Simulation summary

Compound, Space group, Case, Theory, Remark, Result, experimental value
infinite-layer SrCuO2, -, -, DFT (PBE), -, elastic constant C13 39.41 GPa; elastic constant C33 168.1 GPa; elastic constant C44 51.13 GPa; Poisson's ratio (Hill average) 0.249; longitudinal speed of sound in a polycrystal 5.981 km/s; transverse speed of sound in a polycrystal 3.456 km/s, -
C, -, "sheet, +2% uniaxial strain in its plane, at right angles to a shortest lattice vector", LCBOP (force field), -, lowest optical phonon at the zone centre (negative if imaginary) 825.4 cm⁻¹, -
NbWGe2, Pmmm, under 3 GPa pressure, DFT-LDA, -, density of states within about 0.2 eV of the Fermi level 0.557 states/eV per atom; mean Fermi velocity 6.423 10⁵ m/s, -
LiCaSb, P4/nmm, -, WC, -, elastic constant C13 25.40 GPa; elastic constant C33 51.82 GPa; elastic constant C44 31.34 GPa; Poisson's ratio (Hill average) 0.204; longitudinal speed of sound in a polycrystal 4.509 km/s; transverse speed of sound in a polycrystal 2.749 km/s, -
Sr2TiNbO6, P4/mmm, -, r2SCAN meta-GGA, -, volume 12.6 Å³/atom, -
ordered Sc0.375Al0.625N, Cm, -, DFT (PBEsol), -, volume 11.7 Å³/atom, -
ordered Zr0.5Ti0.5H2, C2/m, -, DFT (PBEsol), -, formation energy -0.68 eV/atom, -
Ru3Co, P-6m2, "under biaxial strain of +2% in the (0001) plane, other dimensions fixed", DFT-LDA, -, density of states within about 0.2 eV of the Fermi level 1.295 states/eV per atom; mean Fermi velocity 3.423 10⁵ m/s, -
ordered Ta0.25Nb0.75, Fm-3m, -, DFT (PBEsol), -, density of states within about 0.2 eV of the Fermi level 1.461 states/eV per atom; mean Fermi velocity 5.347 10⁵ m/s, -
In5Al2NAs6, Imm2, -, PBE0, -, calculated smallest direct gap 1.001 eV, -
Ta5MoC3N3, P3m1, -, DFT (PBEsol), -, lattice constant a 2.981 Å; lattice constant c 16.40 Å; density 14.19 g/cm³; mean distance to the nearest neighbour 2.183 Å; shortest distance from Ta to its first shell of neighbours 2.173 Å; longest distance from Ta to its first shell of neighbours 2.240 Å, -
Ga3AlAs4, Cm, -1% biaxial strain in the (001) plane, GFN1-xTB (tight binding), -, volume 23.2 Å³/atom, -
InAlP2, R3m, "+2% biaxial strain in the (0001) plane, other dimensions held", DFT (PBE), -, mean electron effective mass 0.10 m_e, -
Ge4SSe2Te, Pm, [010] axis strained uniaxially by -1%, r2SCAN+rVV10, -, calculated band gap 0.68 eV, -
Sc5AlN6, C2/m, +1% biaxial strain in the (001) plane, SevenNet-0 (machine-learned potential), -, volume 11.2 Å³/atom, -
In3P2As, P3m1, -, r2SCAN+D3(BJ), -, calculated band gap 0.68 eV, -
ordered Ge2.5Si0.5N4, Pm, -, DFT (PBE), -, shortest distance from Si to its first shell of neighbours 1.747 Å; longest distance from Si to its first shell of neighbours 1.794 Å, -
Ti2MoIrSi4, Pm, -1.5% biaxial strain in the (001) plane, DFT (PBE), -, longest distance from Mo to its first shell of neighbours 2.630 Å; strain normal to the (001) plane 2.105 %, -
MoRhAl, Pmmm, -, SevenNet-0 (machine-learned potential), without LO-TO splitting, highest zone-center phonon frequency 407 cm-1, -
Ga5AlP5Sb, P3m1, -, PET-OMat-S (machine-learned potential), without LO-TO splitting, highest zone-center phonon frequency 426 cm-1, -
Ag3Sn, P-6m2, under 10 GPa pressure, r2SCAN meta-GGA, -, calculated band gap 0.00 eV, "Ag3Sn (Pmmn) at ambient pressure: band gap 0 eV (a metal, no gap)"
body-centered cubic Ta, -, under 5 GPa pressure, DFT (PBE), -, lattice constant a 3.289 Å; density 16.90 g/cm³; mean distance to the nearest neighbour 2.848 Å; shortest distance from Ta to its first shell of neighbours 2.848 Å; longest distance from Ta to its first shell of neighbours 2.848 Å; change in volume -2.425 %, "Ta (Im-3m) at ambient pressure: density 16.6 g/cm³ (bulk); Ta (bcc, Im-3m) at ambient pressure: a = 3.3 Å (bulk)"
WMoSe2Te2, Imm2, +2% uniaxial strain along [001], DFT (PBE), -, mean electron effective mass 0.55 m_e, -
Fe6PtPd, P4/mmm, -, EAM (force field), without LO-TO splitting, highest zone-center phonon frequency 254 cm-1, -
orthorhombic NiSi, Pnma, "(001) biaxial strain, ε = +1.6%", DFT-LDA, "doubtful: the k-mesh, or the interpolation on it, may be too coarse", density of states within about 0.2 eV of the Fermi level 0.245 states/eV per atom, -
TiAs, P63/mmc, -1% uniaxial strain along [1-100], r2SCAN+rVV10, -, density of states within about 0.2 eV of the Fermi level 0.463 states/eV per atom, -
RbAlO2, Fd-3m, "under biaxial strain of +1.6% in the (111) plane, other dimensions fixed", PBE+D3, -, calculated band gap 3.24 eV, -
BiCl3, P63/m, -, HSE06 hybrid DFT, -, calculated smallest direct gap 4.058 eV, -
GaB3As2Sb2, P3m1, -, SevenNet-0 (machine-learned potential), -, volume 18.0 Å³/atom, -
Sr3NbRu2O9, Cmmm, "under biaxial strain of +2% in the (001) plane, other dimensions fixed", MACE-MPA-0 (machine-learned potential), -, "energy relative to the unstrained cell 10.51 meV/atom; mean in-plane stress, positive in tension 6.144 GPa", -
ordered Hf0.5Zr0.5Se2, -, "isolated sheet, isotropic in-plane strain of +3%", DFT (PBE), -, lowest optical phonon at the zone centre (negative if imaginary) 46.07 cm⁻¹, -
HfNb3N4, R-3m, -, PET-MAD-S 1.6 (machine-learned potential), -, bulk modulus 246 GPa, -